DFT results

## amorphous SiO2 surface with an OH density of 4.1 nm⁻², reaction C2H3O2* + NH3 → AcOH + NH2* at a full inhibitor layer of acetic acid (bound by AcOH + OH* → C2H3O2* + H2O; 3.4 per nm²), at a gas pressure of 10 Pa, in a 1.45 nm² simulation cell
transition-state theory on ωB97M-V//r2SCAN+rVV10 results
remark: r2SCAN+rVV10 missed its lab check on layers' densities and losses; a higher saddle may lie on the way; one patch of a glass that a learned potential made; the loss may only thin the layer; the slab has a lower form
log10 of the net rate per site in s⁻¹, ignoring competing reactions (150 °C): -4.7
log10 of the net rate per site in s⁻¹, ignoring competing reactions (250 °C): -3.8
log10 of the net rate per site in s⁻¹, ignoring competing reactions (350 °C): -3.2
log10 of the net rate per site in s⁻¹, ignoring competing reactions (450 °C): -2.7